Calculated properties

| formula | system | method | remark | initial-state O 1s core-level shift (CLS) from the mean O binding energy in the defect-free film [eV] | initial-state O 1s core-level shift (CLS) from the same atom's binding energy in the pristine structure [eV] |
|---|---|---|---|---|---|
| amorphous InGaZnO4 | O atom (bonded to 1 In, 2 Ga and 1 Zn; 3.82 Å from the defect) at interstitial H (charge -1; as H on metal; nearest metals Zn at 1.7 Å, Ga at 1.9 Å, In at 3.0 Å, In at 3.3 Å and Zn at 3.4 Å) | r²SCAN | not checked against measurements; a learned potential made the glass; usually not the lowest form at this charge; without the cell's charged background, about 0.2 eV higher per unit of positive charge; with the core hole its sign may differ | 0.27 | -0.04 |
| a-In-Ga-O (cation ratio In:Ga = 2:1) | O atom (bonded to 2 In and 1 Ga; to 3 In and 1 Ga without the defect; 3.95 Å from the defect) at an O vacancy holding one H (charge -1; as H on metal; the missing O was bonded to 2 In and 1 Ga; nearest metals In at 1.4 Å, In at 1.9 Å, Ga at 2.2 Å, In at 3.4 Å and In at 3.4 Å) | r²SCAN | not checked against measurements; a learned potential made the glass; metals trap two of the electrons, and in HSE06 such forms are almost never as stable as charge +1; without the cell's charged background, about 0.2 eV higher per unit of positive charge; with the core hole its sign may differ | 0.17 | 0.11 |